La1 Ni4 Si2(101) (I4/mcm, no. 140) (7.7-Å-thick slab) was studied in r2SCAN+rVV10, where its vacuum work function equals 3.64 eV.
Within r2SCAN+SOC, Ca1 Ga2 Pt1(010) (Cmcm, no. 63) (10.1-Å-thick slab) is found to have a vacuum work function of 2.72 eV.
Within r2SCAN meta-GGA, a film, in (100) orientation, of Nb1 Pt1 (ca. 9 Å thick, outermost niobium exchanged for tantalum) is found to have a vacuum work function of 4.91 eV.
A freestanding sheet of 2H-NbTe2 (N = 3 layers) was studied in BEEF-vdW, where its vacuum work function equals 5.35 eV.